First-principles data

Task: estimate the AM05 result for a neutral Mg vacancy in MgSiO3 (space group R32) (40-atom cell, from the pure elements) (remark: doubtful: it includes the strain energy of another functional's geometry).
Answer: defect formation enthalpy ΔHf 7.9 eV

Q: What does PBE give for a neutral platinum monovacancy in Ru-Pt compound Ru2Pt (space group Immm, no. 71) (27-atom supercell, Ru-rich conditions) (remark: doubtful: it includes the strain energy of another functional's geometry)?
A: The defect formation enthalpy ΔHf is 2.1 eV.

Task: estimate the PET-OMat-S (machine-learned potential) result for a neutral Mo vacancy in MoTi (space group Pm-3m) (32-atom cell, Mo-rich).
Answer: defect formation enthalpy ΔHf 1.7 eV

Q: What does PBE+D3(BJ) give for a neutral Si vacancy in alpha-cristobalite SiO2 (space group P41212) (24-atom cell, O-rich) (remark: doubtful: it includes the strain energy of another functional's geometry)?
A: The defect formation enthalpy ΔHf is 7.3 eV.

Q: What does PBE give for neutral oxygen in an interstitial position in lutetium titanium silicide LuTiSi (space group P4/nmm, no. 129) (24-atom host supercell, chemical potentials taken from the elemental phases)?
A: The defect formation enthalpy ΔHf is -4.4 eV.

Q: What does PBEsol give for neutral aluminum on the yttrium site in yttrium aluminum oxide YAlO3 (space group Imma, no. 74) (40-atom host supercell, chemical potentials taken from the elemental phases)?
A: The defect formation enthalpy ΔHf is 3.6 eV.

Q: What does PBEsol give for a neutral O interstitial in MgZn2O3 (space group P21) (24-atom cell, from the pure elements)?
A: The defect formation enthalpy ΔHf is 1.5 eV.

Task: estimate the PBE result for a neutral aluminum monovacancy in indium aluminum phosphide InAlP2 (space group Pmc21, no. 26) (32-atom host supercell, chemical potentials taken from the elemental phases) (remark: doubtful: it includes the strain energy of another functional's geometry).
Answer: defect formation enthalpy ΔHf 4.8 eV

Task: estimate the PBE result for neutral gallium on the scandium site (site 1 of 2) in scandium gallium aluminum oxide Sc2GaAlO6 (space group R3, no. 146) (40-atom host supercell, chemical potentials taken from the elemental phases) (remark: doubtful: it includes the strain energy of another functional's geometry).
Answer: defect formation enthalpy ΔHf 4.0 eV

Q: What does LDA give for neutral molybdenum on the sulfur site (next to 3 Mo) in molybdenum tungsten sulfide MoWS4 (space group P-6m2, no. 187) (-1% biaxial (0001) strain, 24-atom supercell, elemental reference states) (remark: doubtful: it includes the strain energy of another functional's geometry)?
A: The defect formation enthalpy ΔHf is 5.7 eV.

Q: What does LDA give for a neutral S interstitial in ZrMoS3Te (space group P3m1) (24-atom cell, from the pure elements) (remark: doubtful: it includes the strain energy of another functional's geometry)?
A: The defect formation enthalpy ΔHf is 0.3 eV.

Task: estimate the PBE result for a neutral Si vacancy (site 2 of 4) in SiGe (space group P3m1) (32-atom cell, Ge-rich) (remark: doubtful: the cell, or its vacuum, may be too small for this result).
Answer: defect formation enthalpy ΔHf 2.7 eV

Q: What does PBE give for a neutral native arsenic interstitial in indium gallium aluminum arsenide InGaAl5As7 (space group P1, no. 1) (28-atom host supercell, chemical potentials taken from the elemental phases)?
A: The defect formation enthalpy ΔHf is 3.0 eV.

Task: estimate the AM05 result for a neutral B vacancy (next to 4 P) in B3P2As (space group I-4m2) (30-atom cell, from the pure elements) (remark: doubtful: it includes the strain energy of another functional's geometry).
Answer: defect formation enthalpy ΔHf 3.8 eV

Q: What does vdW-DF-cx give for a neutral S vacancy in HfSSe (space group P3m1) (under +1% of biaxial strain in the (0001) plane, 27-atom cell, from the pure elements) (remark: doubtful: it includes the strain energy of another functional's geometry)?
A: The defect formation enthalpy ΔHf is 4.2 eV.

Task: estimate the PET-OMat-S (machine-learned potential) result for a neutral Ta-on-Cr antisite in TaMo2CrN4 (space group P3m1) (32-atom cell, from the pure elements).
Answer: defect formation enthalpy ΔHf -0.7 eV

Q: What does PBEsol give for a neutral In vacancy (site 1 of 3) in In7PAs6 (space group R3) (28-atom cell, from the pure elements)?
A: The defect formation enthalpy ΔHf is 3.6 eV.

Task: estimate the PBE result for a neutral H interstitial in δ-MoN (space group P63mc) (32-atom cell, N-rich).
Answer: defect formation enthalpy ΔHf 2.1 eV

Task: estimate the rSCAN result for a neutral oxygen monovacancy (site 1 of 5) in manganese tin molybdenum oxide Mn2SnMoO7 (space group Cm, no. 8) (33-atom host supercell, chemical potentials taken from the elemental phases) (remark: doubtful: it includes the strain energy of another functional's geometry).
Answer: defect formation enthalpy ΔHf 4.1 eV

Task: estimate the PBE result for a neutral mercury monovacancy (next to 4 Te) in Hg3STe2 (space group P3m1, no. 156) (24-atom host supercell, chemical potentials taken from the elemental phases) (remark: doubtful).
Answer: defect formation enthalpy ΔHf 1.3 eV

Task: estimate the PBEsol result for a neutral strontium monovacancy in strontium hafnium tin oxide Sr2HfSnO6 (space group I4/m, no. 87) (30-atom host supercell, chemical potentials taken from the elemental phases).
Answer: defect formation enthalpy ΔHf 9.2 eV

Q: What does PBE give for neutral rhodium on the gallium site in rhodium gallium arsenide Rh5Ga2As (space group Pbam, no. 55) (32-atom host supercell, chemical potentials taken from the elemental phases) (remark: doubtful: it includes the strain energy of another functional's geometry)?
A: The defect formation enthalpy ΔHf is 2.5 eV.

Task: estimate the RPBE result for a neutral gallium monovacancy in Y-Ga compound YGa2 (space group P6/mmm, no. 191) (24-atom supercell, Ga-rich conditions) (remark: doubtful: it includes the strain energy of another functional's geometry).
Answer: defect formation enthalpy ΔHf 1.1 eV

Task: estimate the MACE-MPA-0 (machine-learned potential) result for a neutral native boron interstitial in B2K3NbO12Ta2 (space group Amm2, no. 38) (40-atom host supercell, chemical potentials taken from the elemental phases).
Answer: defect formation enthalpy ΔHf 3.0 eV

Q: What does r2SCAN+rVV10 give for a neutral O vacancy (site 4 of 4) in SrSc2ZrO6 (space group Pmc21) (40-atom cell, from the pure elements) (remark: doubtful: it includes the strain energy of another functional's geometry)?
A: The defect formation enthalpy ΔHf is 6.5 eV.

Task: estimate the MACE-MPA-0 (machine-learned potential) result for a neutral Hg vacancy in CdHgPI (space group Pmm2) (32-atom cell, from the pure elements).
Answer: defect formation enthalpy ΔHf 1.2 eV

Task: estimate the PET-OMat-S (machine-learned potential) result for neutral copper on the tantalum site in sulvanite-type Cu3S4Ta (space group P-43m, no. 215) (32-atom host supercell, chemical potentials taken from the elemental phases).
Answer: defect formation enthalpy ΔHf 4.9 eV

Q: What does SevenNet-l3i5 (machine-learned potential) give for a neutral germanium monovacancy (6-fold site) in Ge5N8Si (space group R-3m, no. 166) (28-atom host supercell, chemical potentials taken from the elemental phases)?
A: The defect formation enthalpy ΔHf is 7.9 eV.

Task: estimate the optB88-vdW result for a neutral Br-on-Pb antisite (site 2 of 3) in PbBr2 (space group P3m1) (36-atom cell, Br-rich) (remark: doubtful: it includes the strain energy of another functional's geometry).
Answer: defect formation enthalpy ΔHf -0.2 eV

Task: estimate the MACE-MPA-0+D3(BJ) (machine-learned potential) result for a neutral indium monovacancy in yttrium scandium indium nitride YSc2InN4 (space group P4mm, no. 99) (32-atom host supercell, chemical potentials taken from the elemental phases).
Answer: defect formation enthalpy ΔHf 3.0 eV

Q: What does PET-MAD-S 1.6 (machine-learned potential) give for a neutral niobium monovacancy (next to 2 Nb, 8 Si and 2 Ti) in niobium titanium silicide Nb3Ti5Si8 (space group Cmmm, no. 65) (32-atom host supercell, chemical potentials taken from the elemental phases)?
A: The defect formation enthalpy ΔHf is 1.2 eV.

Q: What does PBEsol give for neutral hydrogen in an interstitial position in potassium magnesium phosphide KMgP (space group Cmme, no. 67) (-4.5% biaxial strain in the (110) plane of the ordered structure, 24-atom supercell, referenced to the pure elements)?
A: The defect formation enthalpy ΔHf is 1.5 eV.